Simulation summary

formula	space group	case	method	remark	result
LaPdZnGe2	I-4m2	Ga substituting for Zn, 1 in 5	optPBE-vdW	-	density of states within about 0.4 eV of the Fermi level 0.284 states/eV per atom
AlZnNi$_4$Zr$_2$(10$\bar{1}$0) surface	P$\bar{3}$m1	10.5 Å film	MS-B86bl	-	density of states within about 0.2 eV of the Fermi level 0.614 states/eV per atom
Sc4C3	I-43d	Pt substituting for Sc, 1 in 16	DFT-r2SCAN	-	theoretical widest gap near the Fermi level 0.348 eV; theoretical gap between filled and empty levels 0.000 eV
ordered In$_{0.6}$Ga$_{0.4}$P$_{0.8}$As$_{0.2}$	I$\bar{4}$m2	point defect Sn$_\text{In}$ (next to 2 As and 2 P), 1 in 9	r²SCAN+rVV10	-	theoretical widest gap near the Fermi level 0.912 eV; theoretical gap between filled and empty levels 0.000 eV
GaCo$_2$Ge	Fm$\bar{3}$m	-	DFT-HSE06	-	net moment 0.46 μB per atom
ordered In$_{0.625}$Ga$_{0.125}$Al$_{0.25}$As	Pm	neutral point defect V$_\text{Al}$ (site 1 of 2), 32-atom cell, from the pure elements	DFT-r2SCAN	-	defect formation energy 4.17 eV
K3Na3Cd3SnPb2S12	C2	-	DFT-r2SCAN	-	energy of formation -0.90 eV per atom
Sn$_2$K$_2$S$_5$	C2/c	point defect As$_\text{S}$ (site 1 of 3), 1 in 20	MACE-MPA-0+D3(BJ) (machine-learned potential)	-	substitution energy 1.63 eV
NiRu$_3$	P$\bar{6}$m2	point defect Au$_\text{Ni}$, 1 in 9	optB86b-vdW	doubtful: it includes the strain energy of another functional's geometry	substitution energy 0.49 eV
SrZn3Ga2	P6/mmm	neutral Ga vacancy, 36-atom cell	r²SCAN+SOC	-	density of states within about 0.4 eV of the Fermi level 0.303 states/eV per atom
Ag2CdSiSeTe3	Cm	-	DFT-r2SCAN	doubtful	hole mass (harmonic mean over directions) 0.244 m_e
Ti2Co	I4/mcm	-	SCAN+rVV10	-	density of states within about 0.2 eV of the Fermi level 1.158 states/eV per atom
FeMgF$_4$(001) surface	C2/c	7.1 Å film	BEEF-vdW	-	largest spin moment on one atom 3.652 μB
Cs2MnBr6	Fm-3m	(110) surface, 11.2 Å film	BLYP	-	ionization potential 5.67 eV
Ir3Ni	I4/mmm	(100) surface, 9.4 Å film	DFT (LDA)	-	density of states within about 0.2 eV of the Fermi level 1.448 states/eV per atom
lautite (CuAsS)	Pnma	-	BLYP	-	density of states within about 0.4 eV of the Fermi level 0.068 states/eV per atom